{"compound": "rhombohedral SrY3Pt2As4", "space_group": "R3m, #160", "system": "element: As", "method": "r2SCAN, with a core hole", "mean As 3d5/2 BE (with core hole) [eV]": 39.84, "range of As 3d5/2 core-level binding energies across sites [eV]": 1.85}